Computed values

r2SCAN+rVV10 gives a 180° domain wall of (010) orientation in HfO₂ in its polar orthorhombic Pca2_1 structure (tetragonal pattern retained, polar layers in registry, -3% biaxial strain perpendicular to the polar axis) (remark: not checked against measurements) a σ_DW of 546.8 mJ/m², a rigid-wall hopping barrier for one step, O staying in its cation tetrahedron of 35.9 mJ/m², an intrinsic coercive field for rigid wall motion at 0 K, with O atoms staying within their cation tetrahedra of 2.4 MV/cm, a difference in polarization between the two sides of the wall, O staying in its cation tetrahedron of 126.9 μC/cm2 and an expansion normal to the domain wall of 10 pm.
DFT (r2SCAN) gives a 180° domain wall of (010) orientation in ZrO₂ in its polar orthorhombic Pca2_1 structure (with the tetragonal pattern reversed and the polar layers shifted by half a cell, strained across the polar axis by +3% along a and 0% along b) (remark: not checked against measurements; the cell's two walls may interact) a σ_DW of 284 mJ/m² and a rigid-wall hopping barrier for one step, O staying in its cation tetrahedron of 541.5 mJ/m².
r2SCAN+rVV10 gives a 180° domain wall of (110) orientation in Hf₀.₅Zr₀.₅O₂ in its polar orthorhombic Pca2_1 structure (with the tetragonal pattern kept and the polar layers shifted by half a cell, cations ordered in planes that alternate along b) (remark: not checked against measurements; the cell's two walls differ) a σ_DW of 396.1 mJ/m², a rigid-wall hopping barrier for one step, O staying in its cation tetrahedron of 27.4 mJ/m² and an intrinsic coercive field for rigid wall motion at 0 K, with O atoms staying within their cation tetrahedra of 1.7 MV/cm.